First-principles data

## Al$_5$Cu$_2$Ni$_3$ (P4/mmm), uniaxially strained by -1.5% along [110]
GGA-PBE results
applied uniaxial stress (σ > 0 for tension): -2.599 GPa

## AgLi$_3$Nd$_2$ (R$\bar{3}$m), uniaxially strained by +2% along [0001]
GGA-PBEsol results
applied uniaxial stress (σ > 0 for tension): 0.971 GPa